{"compound": "ordered In0.375Ga0.625P", "space_group": "Fmm2", "method": "HSE06", "theoretical widest DOS gap near the Fermi level E_F [eV]": 2.082, "theoretical gap between the highest occupied and lowest unoccupied levels [eV]": 2.082}
{"compound": "MnAuCuAl", "space_group": "F-43m", "system": "(110) surface plane, d_slab = 6.5 Å", "method": "LDA", "remark": "doubtful", "spin polarisation in the vicinity of the Fermi level [%]": -29.54}
{"compound": "TiS2I2", "system": "Hf_Ti defect in a sheet, 1/8 substitution", "method": "r2SCAN", "ionization energy [eV]": 6.15}
{"compound": "Mg2ScTi3S8", "space_group": "R-3m", "system": "As_S defect (next to 1 Mg and 3 Ti), 1/16 substitution", "method": "r²SCAN+SOC", "substitution energy E_sub [eV]": 1.66}
{"compound": "CaMg2Cu4", "space_group": "I4/mmm", "system": "(100) surface, 16.4 Å film", "method": "r²SCAN+rVV10", "remark": "doubtful: it includes the strain energy of another functional's geometry", "E_surf [J m-2]": 1.40}
{"compound": "Mg3Hf2", "space_group": "R-3m", "system": "(11-20) surface plane, d_slab = 11.1 Å", "method": "HSE06", "density of states within about 0.2 eV of the Fermi energy [states/eV per atom]": 0.508}
{"compound": "Sc3In2AlN6", "space_group": "Pmm2", "system": "neutral Al_In defect (site 2 of 2), supercell of 48 atoms", "method": "BEEF-vdW", "theoretical widest DOS gap near the Fermi level E_F [eV]": 1.367, "theoretical gap between the highest occupied and lowest unoccupied levels [eV]": 1.367}
{"compound": "Mg8ScPt6", "space_group": "R-3", "system": "(0001) surface plane, d_slab = 10.8 Å", "method": "PBEsol", "electron work function [eV]": 3.34}